## gaseous TiHCl2, name: dichlorohydridotitanium
G0W0@ωB97X-D3(BJ)//ωB97X-D3(BJ) results
remark: not checked against measurements
BE of occupied level 1 (levels counted from the highest, degeneracies grouped): 9.5 eV
BE of occupied level 2 (levels counted from the highest, degeneracies grouped): 11.5 eV
BE of occupied level 3 (levels counted from the highest, degeneracies grouped): 11.5 eV
BE of occupied level 4 (levels counted from the highest, degeneracies grouped): 12.3 eV
BE of occupied level 5 (levels counted from the highest, degeneracies grouped): 12.5 eV
BE of occupied level 6 (levels counted from the highest, degeneracies grouped): 12.6 eV

## non-crystalline Ga-Zn oxide of metal composition Ga:Zn = 5:1, O atom (of a hydroxyl; neighbours Ga at 1.84 Å (which has 4 O), Ga at 1.95 Å (5 O); H at 0.977 Å; 0.98 Å from the defect) at interstitial H (charge +1; as a hydroxyl; nearest metals Ga at 2.4 Å, Ga at 2.4 Å, Ga at 2.8 Å, Zn at 2.9 Å and Ga at 3.0 Å)
r2SCAN results
remark: not checked against measurements; a learned potential made the glass; without the cell's charged background, about 0.2 eV higher per unit of positive charge; with the core hole its sign may differ
initial-state O 1s core-level shift (CLS) from the mean O binding energy in the defect-free film: 1.11 eV
O 1s BE shift (initial state only, same atom, defective minus pristine): 2.09 eV

## the reaction H2O* → OH* + H* on Ru(10-15) precovered with 5.9 C2H5 per nm², 1.35 nm² cell
harmonic transition-state theory on optB88-vdW//rev-vdW-DF2 results
remark: the same calculation in rev-vdW-DF2 missed its lab check on clean surfaces' barriers; the layer has a lower arrangement that the search missed; the search may have missed a lower arrangement of the layer
log10 k_fwd (s⁻¹) at 200 °C: 6.0
log10 k_fwd (s⁻¹) at 300 °C: 7.0
log10 k_fwd (s⁻¹) at 400 °C: 7.7

## C (Fd-3m), Rh on C's site, net spin 1 μB at charge 0 and 0 μB at charge -1
DD-r2SCAN results
remark: the spin is unsure; such values missed their lab check
0 K emission peak width (FWHM) for capture of a VBM hole by the -1 charge state: 0.24 eV

## the aqueous cleavage of the Hf-O bond of HfF3-OSi(OH)3 (a cluster model of a silicate of Hf) by HF, 3 further explicit waters, etchant at 1 mol/L, a path on which the metal first binds the new group
PBE0-D3(BJ)/SMD//B3LYP-D4 results
remark: this method missed its lab check; the metal has fewer neighbors than in many solids, so may react far more easily than its film; the metal may hold too few waters; ωB97M-V's barriers on metals are below measured ones; forms with a further bridge, which can be much lower, were left out
Gibbs free energy of activation ΔG‡ at 25 °C for the greatest climb from the reactants or any previously reached minimum: 37.1 kJ/mol
per-bond log10 TST rate (rate in s⁻¹) for 1 M etchant at T = 25 °C: 6.3

## Au (Fm-3m, no. 225), Be diffusing by the vacancy mechanism, substituting for Au, as a complex with a vacant Au site
optB86b-vdW on r2SCAN geometries results
remark: the same calculation in r2SCAN missed its lab check on differences between solutes
Ea for diffusion, equilibrium cv: 0.63 eV
diffusion activation energy at constant vacancy concentration: 0.02 eV

## reaction Al(CH3CH(CH2)CH3)2(acac)* → Al(CH3CH(CH2)CH3)(acac)* + CH3CH(CH2)CH3* on Al-terminated NiAl(100), acac: acetylacetonate
harmonic transition-state theory on RPBE//rev-vdW-DF2 results
log10 k_fwd (s⁻¹) at 200 °C: 6.9
log10 k_fwd (s⁻¹) at 300 °C: 7.9
log10 k_fwd (s⁻¹) at 400 °C: 8.6
log10 of the reverse rate constant in s⁻¹ at 300 °C, per site at unit coverages: 0.0
log10 of the probability of reaction per surface impingement from the gas at 300 °C: -4.3

## β-Ga2O3 (C2/m), Na on Ga's site, on the Ga site with 6 O neighbours at a mean 2.00 Å, net spin 1 μB at charge +1 and 0 μB at charge 0
DD-r2SCAN results
donor level (1+/0) above Ev: 1.73 eV
donor ionization energy (1+/0): 3.81 eV

## gas-phase dissociative ionization e⁻ + P(iPr)3 → P(iPr)2 + iPr⁺ + 2 e⁻
r2SCAN-D4//ωB97X-D3(BJ) results
remark: not checked against measurements
thermochemical threshold Eth(0 K): 9.83 eV

## Ni impurity at the Σ9 (114)[1-10] symmetric tilt grain boundary in face-centered cubic Rh, solute coverage of one atom per 1.23 nm²
RPBE results
remark: only its sign in r2SCAN was checked against measurements; the fracture surfaces are metastable
Rice-Wang strengthening energy per solute atom (positive = strengthening, negative = embrittling), solute in its most stable site on either fracture surface: -0.05 eV

## bare α-Al2O3(0001), surface O atom (bonded to Al, and to W of the adsorbate; 1.4 Å above the adsorbate-free surface's top heavy atom) beside reacted WOCl4 (split into Cl2OW (on Al and O) and 2 × Cl (on Al)), coverage 0.73 per nm²
PBEsol ΔSCF on r2SCAN+rVV10 geometries results
remark: its lab check passed, but had no case like this; other products may be lower; less sure, as electrons probably drifted into a level that the hole pulls down
O 1s core-level binding energy (CLBE, from the surface's pre-adsorption vacuum level, aligned to one measured peak): 536.53 eV
XPS chemical shift of O 1s from the substrate component: 1.07 eV

## Si₂Ge≡Si• centre near the interface of SiO2 on Si0.75Ge0.25(110) pseudomorphically strained to Si, 0.8 Å into the Si0.75Ge0.25 from interface 2, total charge +1, reaction: Si-H + H on an anion → bare Si + H2
HSE06 results
remark: one path at one site in one model; the H2 is bound to the site; this method missed its lab check
reverse activation energy: 0.21 eV

## SiH2I2* → SiHI2* + H* on the Si-terminated NbSi2(10-12) surface with 7.8 CH3/nm² preadsorbed, supercell area of 1.53 nm²
harmonic transition-state theory on RPBE//rev-vdW-DF2 results
remark: the surface itself rearranges; the layer rearranges into a higher form than its reference, and a lower one may exist; may include a further rebuilding of the surface; any barrier to entering the layer is left out
base-10 logarithm of the reaction probability per incident gas molecule at 300 °C, if not blocked by the layer: -25.3

## GaAs, vacancy–Si defect pair (v(Ga)–Si(Ga)), charge 0, spin 1, about C1 symmetry, nucleus: As with 3 Ga at 2.43 to 2.46 Å, 3.66 Å from the atom with the most spin
r2SCAN on HSE06 geometries results
remark: the ground state is unsure; rough, as it's sensitive to the k-mesh; the isotropic part lacks core polarization; in a test radical the isotropic part was over 25% off the all-electron value
Fermi contact hyperfine constant of ⁷⁵As: 126 MHz
b(⁷⁵As) (anisotropic hf term, A∥ = a + 2b): 11.6 MHz

## *HCOOH → *HCOO + *H on Ir(111) predosed with chlorine to 7.8 atoms nm⁻², supercell area of 1.03 nm²
rev-vdW-DF2 results
remark: this method missed its lab check on clean surfaces' barriers; the search may have missed a lower arrangement of the layer
intrinsic activation energy of the surface step, from the adsorbed reactant: 1.01 eV
reverse activation barrier from the separately adsorbed products: 0.87 eV
transition-state level on the energy profile, with the gas-phase reactant as zero: 0.72 eV

## amorphous In-Ga-Zn oxide (In:Ga:Zn = 1:2:1), O atom (bonded to 2 Ga and 1 Zn; 3.94 Å from the defect) at an O vacancy holding two H (charge +2; as one H on metal and a hydroxyl; the missing O was bonded to 2 Ga and 1 Zn; nearest metals Ga at 1.6 Å, Zn at 2.7 Å, Ga at 2.8 Å, Ga at 2.8 Å and Ga at 3.1 Å)
HSE06 on r2SCAN geometries results
remark: such values missed their lab check; a learned potential made the glass
NQCC C_Q for ¹⁷O: 4.63 MHz

## alpha-quartz SiO2 (P3_221, no. 154), K–Ga defect pair (K(i)–Ga(Si)), most favourable atomic arrangement for each defect charge
DD-r2SCAN results
remark: not checked against measurements
donor level (1+/0) above Ev: 2.33 eV

## Si(100)-(2×1):H (one H per dimer atom), reaction Si-H* + GaMe3 → Si-Me* + GaHMe2 (ligand's swap with surface hydrogen), cell area 1.18 nm²
transition-state theory on rev-vdW-DF2//r2SCAN+rVV10 results
remark: not checked against measurements
common logarithm of the rate coefficient in s⁻¹ for reaction from the adsorbed state at T = 300 °C: 1.7
common logarithm of the rate coefficient in s⁻¹ for reaction from the adsorbed state at T = 400 °C: 3.1

## reaction Al(CH3CH(CH2)CH3)2(iPr-amd)* → Al(CH3CH(CH2)CH3)2* + iPr-amd* on Al/Cu-terminated θ-CuAl2(101), iPr-amd: N,N'-diisopropylacetamidinate
optB88-vdW//rev-vdW-DF2 results
remark: this method puts whole depositions too far uphill
surface reaction energy ΔE, each adsorbate in its own cell: -0.09 eV

## protolytic elimination of HCl from Mo(CH3O)Cl3 + CH3OH to form Mo(CH3O)2Cl2 in the gas phase
PW6B95-D3(BJ)//ωB97X-D3(BJ) results
remark: the same calculation in ωB97M-V missed its lab check on activation energies; the saddle lies below the separated products
298 K activation enthalpy for the triplet channel measured from the separated-reactant asymptote: -10.5 kJ/mol

## o-HfO2 (Pca2_1, no. 29), Ta-for-Hf substitution (Ta(Hf)), charge -2, spin 1/2, about C1 symmetry, nucleus: O with 4 Hf at 2.13 to 2.25 Å, 3.67 Å from the atom with the most spin
HSE06 results
remark: this charge is never the stable one; the electron may be partly the host's own
isotropic hyperfine parameter a for ¹⁷O: -5.14 MHz
anisotropic ¹⁷O hyperfine coupling constant b (A∥ = a + 2b): -1.38 MHz
e²qQ/h for ¹⁷O: -1.57 MHz
EFG asymmetry (Vxx − Vyy)/Vzz: 0.31
spin-up minus spin-down electron count in the atom's Voronoi cell: 0.019 electrons
l = 0 projected spin population in the atom's PAW sphere: 0.001 electrons

## amorphous In-Ga-Zn oxide (In:Ga:Zn = 3:1:1), O atom (bonded to 3 In; 3.34 Å from the defect) at an O vacancy holding one H (charge +1; as H on metal; the missing O was bonded to 2 In and 2 Zn; nearest metals Zn at 1.7 Å, Zn at 1.8 Å, In at 2.5 Å, In at 2.7 Å and Zn at 3.6 Å)
LAK on r2SCAN geometries results
remark: such values missed their lab check; a learned potential made the glass
NQCC C_Q for ¹⁷O: 5.71 MHz

## amorphous 2:1:3 indium-gallium-zinc oxide, Zn atom (with a share of the trapped electrons; neighbours O at 1.97, 2.00 and 2.01 Å; nearest metal In at 2.65 Å; 2.88 Å from the defect) at an O vacancy holding one H (charge -1; as H on metal; the missing O was bonded to 1 Ga and 3 Zn; nearest metals Ga at 1.8 Å, Zn at 1.9 Å, Zn at 2.5 Å, Zn at 2.9 Å and Zn at 3.3 Å)
HSE06 ΔSCF on r2SCAN geometries results
remark: not checked against measurements; a learned potential made the glass; it may ionize in a larger cell; metals trap two of the electrons, and in HSE06 such forms are almost never as stable as charge +1; without the cell's charged background, about 0.2 eV higher per unit of positive charge
ΔBE(Zn 2p) relative to the Zn mean in the defect-free film: -0.53 eV

## Zr (P63/mmc), B trapped at a vacancy, vacancies in equilibrium, under 1 bar each of B2H6 and H2, if no compound forms
RPBE on rescaled r2SCAN geometries results
remark: not checked against measurements; a site further from the vacancy may bind it more; beyond the dilute limit, so only a formal value
log10 of the boron solubility (atoms per host atom) at 800 °C: -0.6